Q: What does DFT-r2SCAN give for SrCaCu(PO₄)₂ in P1̄?
A: The calculated band gap Eg is 1.94 eV.

Q: What does DFT-r2SCAN give for Mg14FeSb in P-6m2?
A: The calculated band gap Eg is 0.00 eV.

Task: estimate the DFT-HSE06 result for BaCu₃Mn₄O₁₂ in Im3̄.
Answer: calculated band gap Eg 0.18 eV

Q: What does DFT-HSE06 give for RbKHgCl₄ in P2₁/m?
A: The calculated band gap Eg is 4.11 eV.

Task: estimate the DFT-HSE06 result for Cs₃PmBi₂Te₆ in C2/m (remark: 4f levels left out).
Answer: calculated band gap Eg 2.29 eV

Q: What does DFT-HSE06 give for EuHfF₇ in P2₁?
A: The calculated band gap Eg is 5.11 eV.

Q: What does r²SCAN+rVV10 give for TlCuSbBr6 in C2?
A: The calculated band gap Eg is 0.49 eV.

Task: estimate the DFT-HSE06 result for NaNbON in Pbcm.
Answer: calculated band gap Eg 0.00 eV

Q: What does DFT-HSE06 give for C10H10N4O6 in Fdd2?
A: The calculated band gap Eg is 3.39 eV.

Q: What does DFT-HSE06 give for C₄H₇CdIN₂OS₂ in P2₁/c?
A: The calculated band gap Eg is 4.35 eV.

Q: What does DFT-HSE06 give for Tl₂C₂O₄ in P2₁/c?
A: The calculated band gap Eg is 4.05 eV.

Q: What does r²SCAN+rVV10 give for PaH3F9 in Cc?
A: The calculated band gap Eg is 2.01 eV.

Q: What does DFT-HSE06 give for SmOF in Pnma (remark: 4f levels left out)?
A: The calculated band gap Eg is 6.72 eV.

Q: What does DFT-r2SCAN give for IrPt₂Zn₆ in C2/m?
A: The calculated band gap Eg is 0.00 eV.

Task: estimate the DFT-HSE06 result for NaUIBr₄ in C2/m.
Answer: calculated band gap Eg 2.91 eV

Task: estimate the DFT-HSE06 result for SrMoF₇ in P2₁.
Answer: calculated band gap Eg 2.21 eV

Task: estimate the DFT-HSE06 result for TlCr₂Se₄ in P2/m.
Answer: calculated band gap Eg 0.00 eV

Q: What does DFT-HSE06 give for RbRh₃S₅ in C2/m?
A: The calculated band gap Eg is 1.16 eV.

Q: What does DFT-HSE06 give for graftonite-type Mn₃(PO₄)₂?
A: The calculated band gap Eg is 4.28 eV.

Task: estimate the DFT-HSE06 result for C₁₂H₁₂Cu₃N₈ in P1̄.
Answer: calculated band gap Eg 3.05 eV

Q: What does DFT-r2SCAN give for Y₂Rh₄InGe₃ in P4̄m2?
A: The calculated band gap Eg is 0.00 eV.

Task: estimate the DFT-HSE06 result for NaMnPdO4 in Imma.
Answer: calculated band gap Eg 2.01 eV

Q: What does DFT-HSE06 give for PtSiP in P21?
A: The calculated band gap Eg is 0.50 eV.

Task: estimate the DFT-HSE06 result for C15H14FeO4 in Cc.
Answer: calculated band gap Eg 4.35 eV